molybdenum disilicide in I4/mmm, no. 139, tungsten interstitial migration / RPBE on r2SCAN geometries (remark: not checked against measurements) / migration barrier within the (001) plane: 1.36 eV / migration energy for three-dimensional diffusion: 2.59 eV / relative energy of the true interstitial configuration, referenced to the most stable configuration with the atom on a host site: 0.09 eV / diffusion barrier between interstitial sites, excluding paths that rest on a host atom's site: 1.27 eV
monoclinic HfO2(010) between W(110) electrodes with 5.6 more O per nm², Hf atom (bonded to 7 O at 2.07 to 2.29 Å; 5.3 Å into the monoclinic HfO2(010) from the electrode's outer plane) in a stack / DFT (r2SCAN) (remark: one small model of the interface) / net atomic charge of Hf from Bader analysis of the ground state: 2.73 e
O-vacancy defect near the interface of an amorphous Al2O3 film on amorphous SiO2, 2.1 Å into the amorphous Al2O3 from interface 2, at a site bonded to 3 Al / TASK (remark: one site in one model; shallow levels aren't counted; includes a wider rearrangement of the stack; a lower structure may be missing) / lowest-formation-energy charge state with the Fermi level at the valence band edge of amorphous Al2O3: 2 e / stable defect charge for the Fermi level at the bottom of the conduction band of amorphous Al2O3: -2 e
monoclinic zirconia in P21/c, no. 14, carbon interstitial, charge +2, atom: Zr with 7 O at 2.03 to 2.28 Å and 1 C at 2.64 Å, 2.6 Å from the defect / r2SCAN ΔSCF (remark: such values missed their lab check, which had only other elements) / EB(Zr 3d) − EB(Zr 3d, perfect crystal): 0.64 eV / initial-state contribution to the Zr 3d core-level shift relative to the perfect crystal: 0.65 eV / ΔEB(Zr 3d) due to final-state effects (vs. the pristine host): -0.01 eV